First-principles data

crystal	space group	functional	result
Cs3PSe4	Pnma, #62	r2SCAN+rVV10	energy above hull 0.0 meV/atom; cohesive energy 3.19 eV/atom; density 4.23 g/cm³
Ba2SrY2Cu2PtO10	C2/m	DFT-r2SCAN	distance to the next valence band of its spin 0.23 eV